Calculated properties

According to r²SCAN with HSE06 band edges, TiSi2/CdS(10-10) (remark: this method failed a lab check: a barrier's change between two contacts on one III–V crystal; this method failed a lab check: a barrier's change between two nitrides or other such compounds on Si or Ge) has an electron Schottky barrier of 0.162 eV and a hole Schottky barrier of 2.00 eV.

At the r²SCAN+rVV10 with HSE06 band edges level, Fm-3m Al(111) on R-3 CaMgC2O6(10-11) (remark: this method failed a lab check: a barrier's change between two metals on one substrate) shows an electron Schottky barrier of 2.38 eV and a hole Schottky barrier of 4.82 eV.

According to r²SCAN+rVV10 with HSE06 band edges, HfIr3(110) (Pm-3m)/CdO(100) (Fm-3m) (remark: this method failed a lab check: a barrier's change between two metals on one substrate) has an electron Schottky barrier of -1.15 eV and a hole Schottky barrier of 2.03 eV.

At the r²SCAN+rVV10 with HSE06 band edges level, LuIr2(100) (Fd-3m)/ZrO2(100) (Pca2_1) (remark: this method failed a lab check: a barrier's change between two metals on one substrate) shows an electron Schottky barrier of 1.31 eV and a hole Schottky barrier of 4.19 eV.

At the r²SCAN+rVV10 with HSE06 band edges level, Pt(001) on Sr-ended SrZrO3(101) (orthorhombic perovskite structure) shows an electron Schottky barrier of 2.33 eV.

At the r²SCAN+rVV10 with HSE06 band edges level, CoPt(101) (P4/mmm)/La2Si2O7(001) (P2_1/c) (remark: this method failed a lab check: a barrier's change between two metals on one substrate) shows an electron Schottky barrier of 3.11 eV and a hole Schottky barrier of 3.84 eV.

At the r²SCAN+rVV10 with HSE06 band edges level, Fm-3m Pd(111) on P42/mnm MgSb2O6(001) (remark: this method failed a lab check: a barrier's change between two metals on one substrate) shows an electron Schottky barrier of 1.11 eV and a hole Schottky barrier of 2.16 eV.

At the r²SCAN with HSE06 band edges level, NbSi2/CdSe(10-10) (remark: this method failed a lab check: a barrier's change between two contacts on one III–V crystal; this method failed a lab check: a barrier's change between two nitrides or other such compounds on Si or Ge) shows an electron Schottky barrier of 0.245 eV and a hole Schottky barrier of 1.17 eV.

According to r²SCAN+rVV10 with HSE06 band edges, YPt2(111) (Fd-3m)/Nb2O5(100) (C2/c) (remark: this method failed a lab check: a barrier's change between two metals on one substrate) has an electron Schottky barrier of 0.216 eV and a hole Schottky barrier of 3.89 eV.

According to r²SCAN+rVV10 with HSE06 band edges, P6/mmm LaCu2(10-10) on R-3m KTbS2(10-14) (remark: this method failed a lab check: a barrier's change between two metals on one substrate; 4f levels left out) has an electron Schottky barrier of 0.724 eV and a hole Schottky barrier of 2.42 eV.

At the r²SCAN+rVV10 with HSE06 band edges level, Ti(10-10) (P6_3/mmc)/DyCl3(001) (Cmcm) (remark: this method failed a lab check: a barrier's change between two metals on one substrate; 4f levels left out) shows an electron Schottky barrier of 1.08 eV and a hole Schottky barrier of 3.71 eV.

According to r²SCAN+rVV10 with HSE06 band edges, Fm-3m Au(110) on R-3m KBiS2(10-14) (remark: this method failed a lab check: a barrier's change between two metals on one substrate) has an electron Schottky barrier of -0.274 eV and a hole Schottky barrier of 1.97 eV.